DFT (r2SCAN) gives Cu_Mo in 2H-molybdenum ditelluride in No. 194 (1 in 8) a calculated gap between the highest occupied and lowest unoccupied levels of 0.000 eV.

hybrid DFT (HSE06) predicts that a (100)-oriented surface of Ga₂InBaGe in No. 5 (4.8 Å film) (remark: doubtful: it includes the strain energy of another functional's geometry) has an E_surf of 0.53 J m-2.

hybrid DFT (HSE06) predicts that MoSnPtS₆ in No. 149 has a calculated minimum vertical band gap of 0.510 eV.

PET-OMat-S (machine-learned potential) predicts that a (101̄0)-oriented surface of IrTiP in No. 189 (21.5 Å film) has an E_surf of 2.04 J m-2.

DFT (r2SCAN) predicts that a (010)-oriented surface of Al₂MoTi in No. 44 (12.6 Å film) has a vacuum work function of 4.32 eV.

HISS+SOC gives a sheet of WMoS2Se2 in P2/m (1 layer) (remark: doubtful) an ionization potential of 6.30 eV.

optB88-vdW predicts that Ag₄CaP₂ in No. 136 (remark: doubtful: it includes the strain energy of another functional's geometry) has a formation energy per atom of -0.31 eV per atom.

DFT (LDA) gives Pd_Ir in BiGaIr₂Nb₂ in No. 43 (1 in 8) (remark: doubtful: it includes the strain energy of another functional's geometry) a substitution energy of 0.94 eV.

r²SCAN+rVV10 gives Ge₂TeSe₄S₂ in No. 8 a density ρ of 5.080 g/cm³, a ⟨dNN⟩ of 2.518 angstrom, an a-axis length of 15.98 angstrom, a cell length b of 3.653 angstrom, a lattice parameter c of 7.544 angstrom and a β angle of the conventional unit cell of 104.3 deg.

DFT (PBEsol) predicts that Sn_Si (12-fold site) in Nb₂Cr₂C₃Si in No. 156 (16.7% Sn) has an electronic density of states near the Fermi level (within about 0.4 eV) of 0.670 states/eV per atom, a spin polarisation of the electronic states near the Fermi level of 17.77 %, a total magnetization of the cell of 9.964 μB and a highest spin moment of any atom of 1.391 μB.

rev-vdW-DF2 gives the (010) surface of Rh2AgZn3 in Cmmm (19.0 Å film) (remark: doubtful: it includes the strain energy of another functional's geometry) an E_surf of 1.78 J m-2.

SOGGA predicts that Ge_Co in hexagonal tricobalt nitride (1 in 18) has an electronic density of states near the Fermi level (within about 0.4 eV) of 1.210 states/eV per atom, a spin polarisation of the electronic states near the Fermi level of -46.87 %, a total magnetization of the cell of 12.97 μB and a highest spin moment of any atom of 1.172 μB.